| formula | space group | system | method | remark | result |
|---|---|---|---|---|---|
| F on O's site in amorphous InGaZnO4 of low density (5.24 g/cm³) | - | at an O site originally bonded to Ga at 1.82 Å, Zn at 1.90 Å, In at 2.11 Å | DD-PBE0 | a learned potential made the glass; not checked against measurements; one site in one model | transition level below conduction band (+1/-1) 0.21 eV |
| P6₃mc phase of ZnO with 2.08% of its zinc atoms replaced by molybdenum (8.8×10²⁰ cm⁻³) | - | periodic dopants in the neutral charge state, lattice vectors of the r2SCAN-relaxed undoped host, spin-orbit effects omitted | TASK on r²SCAN geometries | not checked against measurements | mean energy of the second-lowest minority-spin Mo d level in the conduction band (above the valence band edge) 4.92 eV; bottom of the second-lowest minority-spin Mo d level in the conduction band (above the valence band edge) 4.69 eV; top of the second-lowest minority-spin Mo d level in the conduction band (above the valence band edge) 5.35 eV; filling of the second-lowest minority-spin Mo d level in the conduction band 0.0 %; share on Mo of the second-lowest minority-spin Mo d level in the conduction band 57 % |
| amorphous multicomponent oxide with In, Ga and Zn cations in a mole ratio of 2:2:1 | - | O atom (bonded to 3 Ga; 3.52 Å from the defect) at interstitial H (charge -1; as H on metal; nearest metals In at 2.0 Å, Ga at 2.1 Å, In at 2.2 Å, Ga at 2.6 Å and Ga at 3.0 Å) | LAK on r²SCAN geometries | such values missed their lab check; a learned potential made the glass; usually not the lowest form at this charge | quadrupole coupling C_Q of ¹⁷O 5.03 MHz |
| coincidence interface of Cu(111) with O-terminated α-Al2O3(0001) | - | 13:4 coincidence cell, rotation angle 13.9°, Al2O3 strained by -4.2% and -4.2% | PBEsol | the same calculation in r2SCAN missed its lab check; an idealized interface; the partner is strained, as a thick film wouldn't be; the bare oxygen-rich face may have a lower form; its electronic or magnetic state is unsure | work of adhesion 4.46 J/m² |
| transition state for diffusion of H into the ferromagnetic Co(0001) surface | - | 2.1 H/nm², most stable surface site ↔ most stable subsurface site within the top 2.15 Å | rev-vdW-DF2 | - | height of H above the clean surface's top atoms -0.23 Å; distance from H to the nearest Co 1.58 Å; Bader charge of H -0.27 e; change in the slab's magnetic moment -0.6 μB |
| amorphous HfO2 with 6.7 OH/nm² | - | tetrakis(dimethylamido)hafnium adsorbed on a full inhibitor layer of trimethoxy(phenyl)silane (bound by SiPh(OMe)3 + H* → SiC8H11O2* + CH4O; 2.5 per nm²), 1.19 nm² periodic slab model | rev-vdW-DF2//r²SCAN+rVV10 | not checked against measurements; one patch of a glass that a learned potential made | molecular adsorption energy (negative if bound) -0.71 eV |
| YPtP | P-6m2 | r2SCAN structure | LAK + Boltzmann transport with a constant mean free path | not checked against measurements | transverse orbital magnetoresistance Δρ/ρ (averaged over three axes, with field times mean free path at 100 T nm) 0.24 %; transverse orbital magnetoresistance Δρ/ρ (averaged over three axes, with field times mean free path at 1000 T nm) 13 %; longitudinal orbital magnetoresistance Δρ/ρ (averaged over three axes, with field times mean free path at 100 T nm) 0.039 %; longitudinal orbital magnetoresistance Δρ/ρ (averaged over three axes, with field times mean free path at 1000 T nm) 2.3 % |
| WSi2 film grown by thermal ALD from sequential WO2Cl2 and SiH3Cl exposures, in that order, on Si-terminated tetragonal-phase WSi2(112) | - | doses: 10 Pa for 2 s then 100 Pa for 10 s, with 5 s purges | a mean-field microkinetic model on optB88-vdW//rev-vdW-DF2 (worse than guessing on published processes) | this model missed its lab check; some by-products' volatility is assumed; saturation is unsure, as dense layers rebuild the surface; no growth of WSi2, with solid SiO2 favoured; that may be false, as this functional puts deposition too far uphill | net Si growth per cycle (300 °C) 0.00 atoms/nm²; net W growth per cycle (300 °C) 0.00 atoms/nm² |
| amorphous Ga2O3 | - | O atom (bonded to 3 Ga; 3.95 Å from the defect) at interstitial H (charge -1; as a hydroxyl; nearest metals Ga at 2.4 Å, Ga at 2.7 Å, Ga at 3.6 Å, Ga at 3.7 Å and Ga at 3.7 Å) | r2SCAN | not checked against measurements; a learned potential made the glass; metals trap two of the electrons, and in HSE06 such forms are almost never as stable as charge +1; without the cell's charged background, about 0.2 eV higher per unit of positive charge; with the core hole its sign may differ | initial-state O 1s binding-energy shift (relative to its element's mean in the defect-free film) 0.60 eV; initial-state O 1s binding-energy shift (relative to the same atom without the defect) 0.01 eV |
| amorphous Ga-Zn mixed oxide with a molar Ga-to-Zn ratio of 2:1 | - | Ga atom (neighbours O at 1.83, 1.88 and 1.90 Å; H at 1.54 Å; nearest metal Ga at 2.94 Å; 1.54 Å from the defect) at an O vacancy holding one H (charge 0; as H on metal; the missing O was bonded to 2 Ga and 1 Zn; nearest metals Ga at 1.8 Å, Ga at 2.1 Å, Zn at 2.4 Å, Ga at 3.6 Å and Ga at 3.6 Å) | HSE06 on r²SCAN geometries | a learned potential made the glass; it may ionize in a larger cell; this form is never the stable one in HSE06 | net s spin on the atom (in its PAW sphere) 0.008 electrons; net p spin on the atom (in its PAW sphere) 0.011 electrons; net d spin on the atom (in its PAW sphere) 0.003 electrons |
| polar orthorhombic (Pca21) Hf0.75Zr0.25O2 | - | σ = 0, Hf24Zr8O64 SQS (one configuration), monodomain, direction 1 = longest axis, direction 3 = +P defined from the fluorite structure | PBEsol | not checked against measurements | piezoelectric constant e33 -1.39 C/m²; piezoelectric constant e31 -1.53 C/m²; piezoelectric constant e32 -1.49 C/m²; piezoelectric constant e15 -0.23 C/m²; piezoelectric constant e24 0.71 C/m² |
| interstitial Co inside the layer in free-standing monolayer 1T-SnS2 | - | - | HSE06 | the same atoms are lower as another defect; not checked against measurements | binding energy of the free neutral atom to the sheet (positive if bound) 2.00 eV |
| amorphous In-Zn mixed oxide with a molar In-to-Zn ratio of 1:1 | - | In atom (bonded to 5 O; to 6 O without the defect; 2.31 Å from the defect) at an O vacancy holding one H (charge -1; as H on metal; the missing O was bonded to 3 In and 1 Zn; nearest metals In at 1.7 Å, In at 2.3 Å, In at 2.5 Å, In at 2.5 Å and Zn at 3.5 Å) | HSE06 on r²SCAN geometries | such values missed their lab check, which had only other elements; a learned potential made the glass; it may ionize in a larger cell; metals trap two of the electrons, and in HSE06 such forms are almost never as stable as charge +1 | quadrupole coupling C_Q of ¹¹⁵In 273 MHz |
| C2H5N4⁺(aq) | - | singlet, protonated at ring N ×2; ligand, in any protonation state: 3-amino-1,2,4-triazole | ωB97M-V/SMD//B3LYP-D4 with no outer waters | - | intrinsic atomic orbital charge on the most negative donor atom -0.39 e; intrinsic atomic orbital charge on the most positive H 0.394 e |
| atomic H adsorbed on Ru(10-15) precovered with 1.8 acac per nm² | - | 1.69 nm² cell, acac: acetylacetonate | rev-vdW-DF2 | this method missed its lab check on clean surfaces | formation energy (against H2(g)) -0.62 eV |
| gas-phase dissociative electron attachment e⁻ + NbEtF4 → NbEtF3 + F⁻ | - | - | B2GP-PLYP-D3(BJ)//ωB97X-D3(BJ) | not checked against measurements | thermochemical threshold energy at 0 K 2.03 eV |
| Cl-covered Si(001)-2×1 with rebonded SB steps | - | reaction GeH2(g) + Cl* → GeH2Cl* (insertion in a surface bond) at a surface Si atom that is rebonded to a step, 4.73 nm² cell | HSE06-D3(BJ)//r²SCAN+rVV10 with a ωB97M-V cluster correction | not checked against measurements | activation barrier (from the adsorbed state) 1.37 eV; transition-state energy (relative to the separated reactants) 0.28 eV; reverse barrier 2.07 eV |
| gas-phase reaction Ti(iBu)(OMe)3 → Ti(OMe)3 + iBu | - | - | ωB97M(2)//PBE0-D3(BJ) | - | bond dissociation enthalpy at 298 K 230.8 kJ/mol |
| gas-phase dissociative ionization e⁻ + SiMe3(nPr) → SiMe3⁺ + nPr + 2 e⁻ | - | - | CCSD(T)//ωB97X-D3(BJ) | not checked against measurements | thermochemical threshold energy at 0 K 10.07 eV |
| single Ir atom on unsupported monolayer hexagonal BN with a six-atom ring hole passivated by 6 H, one per rim atom | - | - | r²SCAN+rVV10 | this method missed its lab check; a lower state that displaces an atom of the sheet isn't counted | binding energy (at its deepest site, against the free atom, positive if bound) 1.38 eV; energy relative to bulk Ir (at its deepest site) 6.21 eV; energy relative to an adatom on the pristine sheet (at its deepest site) -0.31 eV |
| Mo_W + H adatom pair in a suspended 2H-WS2 monolayer | - | - | HSE06 | not checked against measurements | formation energy when neutral (from bcc Mo, H2 gas and bcc W) 1.48 eV |
| α-cristobalite SiO2(101) slab terminated by 4.9 single Si–OH groups per nm² of surface | - | etch step (*O)3SiCl + H2O(g) → (*O)3Si(OH) + HCl(g) (H2O replacing Cl), lateral cell size: 1.63 nm² | rev-vdW-DF2//r²SCAN+rVV10 | not checked against measurements | adsorption energy before reaction (negative if bound) -0.70 eV; reaction energy (from the separated reactants to the separated products) -0.18 eV; reaction energy (from the separated reactants to the adsorbed products, before desorption) -0.59 eV; desorption energy of the gaseous product 0.41 eV |
| reaction Al(CH3CH(CH2)CH3)(Cp)* → Al(Cp)* + CH3CH(CH2)CH3* on Al-terminated θ-CuAl2(001) | - | - | harmonic transition-state theory on RPBE//rev-vdW-DF2 | the path may not begin at the reactant's pose | log10 of the backward rate constant in s⁻¹ (300 °C, per site at unit coverages) 5.8 |
| wurtzite-structure AlN containing 16.7 at.% zinc and 16.7 at.% zirconium relative to total cations | - | (0001) film, in-plane biaxial strain +1%, a single quasi-random Al32Zn8Zr8N48 configuration | r2SCAN | not checked against measurements | longitudinal sound speed along c at open circuit 8.25 km/s |
| intermediate in the gas-phase exchange of ligands between Rh(CH2CHCH2)3 and AlCl3 to give Rh(CH2CHCH2)2Cl and Al(CH2CHCH2)Cl2 | - | S = 0, new bonds formed and old bonds not yet broken | ωB97M-V//ωB97X-D3(BJ) | not checked against measurements | enthalpy at 298 K relative to the separated reactants -102.3 kJ/mol |
| Ta3N5 | Cmcm | W on Ta's site, on the 8f site with 6 N neighbours at a mean 2.09 Å | r²SCAN with HSE06 band edges | spin-orbit coupling matters here, and is left out; less sure for a partly filled d or f shell | transition level above valence band (+1/0) 2.12 eV; transition level below conduction band (+1/0) 0.15 eV |
| Mn at the Ru/TiN coincidence phase boundary, (0001) plane of Ru against the N-terminated (111) plane of TiN | - | area per solute 1.01 nm², supercell with 16:13 surface cells, rotation angle 13.9°, in-plane strains in TiN of 0.3% and 0.3% | r2SCAN | not checked against measurements; an idealized interface, with no sites tried inside the TiN | segregation energy from a substitutional site in bulk Ru (negative if bound) (most stable site) -1.06 eV |
| Hf0.5Zr0.5O2 (polar orthorhombic, No. 29) doped with Lu and Nb on 12.5% and 12.5% of the cation sites respectively | - | σ = 0, Hf12Zr12Lu4Nb4O64 SQS (one configuration), monodomain, direction 1 = longest axis, direction 3 = +P defined from the fluorite structure | HSE06 | not checked against measurements | elastic constant C44 88 GPa; elastic constant C55 75 GPa; elastic constant C66 117 GPa |
| C_i in an m-ZrO2(010) stack between TiN(001) electrodes with 5.5 O/nm² in excess | - | at interface 1, 1.3 Å away from the last atomic plane of the electrode, 9.2×10¹³ cm⁻² | PBEsol | one site in one model; another form of the defect shifts it differently; only its sign was checked against measurements | shift of the electron barrier (positive if the effective work function rises) -0.23 eV |
| gaseous TiCl(NMe2)⁻ | - | doublet, anion of: chloro(dimethylamido)titanium | ωB97X-D3(BJ) | a ground state's spin is unsure | Ti-Cl distance 2.319 Å; Ti-N distance 1.958 Å; Cl-Ti-N angle 145 degrees |
| defect-free O site near the all-amorphous interface of SiO2 on InGaZnO4 | - | 6.4 Å into the amorphous InGaZnO4 from interface 1, total charge +1, reaction: O-H → H on another O, sought towards the channel's middle | r²SCAN + transition-state theory with a kT/h prefactor | one path at one site in one model; not checked against measurements | log10 of the zero-point-corrected reverse rate per second (at 125 °C) 10.9; log10 of the zero-point-corrected reverse rate per second (at 400 °C) 12.0 |
| wurtzite AlN doped with 16.7% Lu on the cation sites | - | (0001)-oriented film at -3% biaxial strain, single Al40Lu8N48 special quasirandom structure, monodomain | r2SCAN | the same calculation in r2SCAN+rVV10 missed its lab check | piezoelectric constant d33,f of a clamped film (along its normal) 2.99 pm/V |